Within r²SCAN, Al4NiCoRu2 (space group Cmmm) ((001) plane strained biaxially by -2%) is found to have a density of states within about 0.2 eV of the Fermi level of 0.441 states/eV per atom, an energy relative to the unstrained cell of 12.01 meV/atom and a mean in-plane stress, positive in tension of -7.633 GPa.
Within WC, CuNi2 (space group I4/mmm) is found to have a net magnetic moment of 0.30 μB per atom.
Within PBEsol, SnSi5C6 (space group Cm) ((001) plane strained biaxially by +2.4%) is found to have a hole mass (harmonic mean over directions) of 0.562 m_e, an energy relative to the unstrained cell of 15.62 meV/atom and a mean in-plane stress, positive in tension of 9.017 GPa.
TaTiCa2O6 (space group I4/m) was studied in PBEsol, where its density of states within about 0.2 eV of the Fermi level equals 0.241 states/eV per atom.
HfAl2PbO6 (space group I-42m) was studied in HSE06@PBE, where its computed smallest direct gap equals 4.644 eV.
Within PET-OMat-S (machine-learned potential), ordered Sc0.25Ga0.25Al0.5N (space group P-42m) is found to have a shear modulus (Hill average) of 78.59 GPa, a Young's modulus (Hill average) of 203.6 GPa, an elastic constant C11 of 233.1 GPa, an elastic constant C12 of 128.4 GPa, an elastic constant C13 of 133.2 GPa and an elastic constant C33 of 237.2 GPa.
A two-dimensional structure of InAlSeTe2 (cell parameters taken from SbInSeTe2) was studied in PBEsol, where its computed band gap equals 0.00 eV.
Within HSEsol, Sc2GeTiO7 (space group Cm) (cell parameters taken from Sc2GeSiO7) is found to have a computed smallest direct gap of 6.223 eV.
AlCo2CuO4 (space group C2/m) ((001) plane strained biaxially by +1.5%) was studied in PBEsol, where its density of states within about 0.2 eV of the Fermi level equals 0.346 states/eV per atom, its energy relative to the unstrained cell equals 4.762 meV/atom and its mean in-plane stress, positive in tension equals 5.291 GPa.
Mg10AlAs (space group Amm2) was studied in LDA, where its density of states within about 0.4 eV of the Fermi level equals 0.393 states/eV per atom.
eta-Hf3N2 was studied in MACE-MPA-0 (machine-learned potential), where its volume equals 13.9 Å³ per atom.
Within PW91, BaLiTeF (space group P4/nmm) (-0.8% biaxial strain in the (110) plane) is found to have a computed band gap of 2.66 eV.